Computed values

Q: What does HSE06 give for Au on Si's site next to interstitial H in diamond cubic Si (space group Fd-3m) (charge +1, spin 1/2, about C1 symmetry, nucleus: H with 1 Si at 1.65 Å and 1 Au at 1.73 Å, part of the defect, 2.83 Å from the atom with the most spin)?
A: The smallest-magnitude principal value of the ¹H hyperfine tensor is -11.2 MHz, the ¹H hyperfine parameter A2 (principal values ordered by magnitude) is -17.2 MHz and the ¹H HFC Azz (principal value of largest magnitude) is -21.0 MHz.

Q: What does HSE06 give for interstitial H in monoclinic ZrO2 (space group P21/c) (charge 0, spin 1/2, about C1 symmetry, nucleus: H with 1 O at 0.98 Å and 1 Zr at 2.36 Å, part of the defect, 2.36 Å from the atom with the most spin) (remark: this charge is never the stable one)?
A: The smallest-magnitude principal value of the ¹H hyperfine tensor is 3.36 MHz, the ¹H hyperfine parameter A2 (principal values ordered by magnitude) is 4.25 MHz and the ¹H HFC Azz (principal value of largest magnitude) is 11.2 MHz.

Q: What does HSE06 give for the Vac_{Si}-Hᵢ complex in quartz (silica) (space group P3₂21) (charge 0, spin 1/2, about C1 symmetry, nucleus: H with 1 O at 0.96 Å, part of the defect, 2.45 Å from the atom with the most spin)?
A: The smallest-magnitude principal value of the ¹H hyperfine tensor is -3.88 MHz, the ¹H hyperfine parameter A2 (principal values ordered by magnitude) is -5.19 MHz and the ¹H HFC Azz (principal value of largest magnitude) is 9.77 MHz.

Q: What does HSE06 give for the Vac_{N}-Hᵢ complex in sinoite (disilicon dinitride oxide) (charge -1, spin 1/2, about C1 symmetry, nucleus: H with 1 Si at 1.54 Å, part of the defect, 1.54 Å from the atom with the most spin) (remark: this charge is never the stable one)?
A: The smallest-magnitude principal value of the ¹H hyperfine tensor is 92.6 MHz, the ¹H hyperfine parameter A2 (principal values ordered by magnitude) is 103 MHz and the ¹H HFC Azz (principal value of largest magnitude) is 108 MHz.